DFT results

formula & symmetry & functional & ΔE$_f$ [eV atom⁻¹] \\
\hline
NiMgP$_2$S$_6$ & C2/m & r2SCAN+rVV10 & -0.66 \\